With DFT-r2SCAN, we obtain for rhombohedral MoVO2 [R-3m] a bulk modulus B0 of 184 GPa.
With DFT-r2SCAN, we obtain for orthorhombic FeCrP [Pnma] a heat of formation of -0.51 eV per atom.
Calculations on Nb11W5 [Pm-3m] with DFT-r2SCAN yield a D_calc of 11.70 g/cc, an energy above the lowest-energy combination of other phases of 18 meV atom⁻¹, a cohesive energy Ec of 6.93 eV per atom and a DOS(EF) of 1.00 per eV per atom.
Calculations on the (30-31) surface of PrPd3Zn2 [P6/mmm] with DFT-r2SCAN yield an electron work function of 3.87 eV.